According to r2SCAN on HSE06 geometries, the tin-vacancy pair (Sn_Ge–V_Si) in zinc-blende Si0.5Ge0.5 (an ordered alloy, charge +1, spin 1/2, about Cs symmetry, nucleus: Sn with 3 Si at 2.68 to 2.71 Å, part of the defect, 3.21 Å from the atom with the most spin) (remark: sensitive to the k-mesh; rough, as it's sensitive to the k-mesh; the isotropic part lacks core polarization) has an isotropic ¹¹⁹Sn hyperfine coupling a of 122 MHz and an axial ¹¹⁹Sn hyperfine coupling b (A∥ = a + 2b) of 15.2 MHz. According to r2SCAN on HSE06 geometries, the gallium-copper pair (Ga_Si–Cu_i) in α-quartz silicon(IV) oxide (spin-1/2 center with charge -1 and roughly C1 symmetry) (remark: this charge is never the stable one) has a net spin on all the Cu atoms of 0.36 electrons, a net spin on all the Ga atoms of 0.00 electrons, a net spin on all the O atoms of 0.43 electrons and a net spin on all the Si atoms of 0.21 electrons.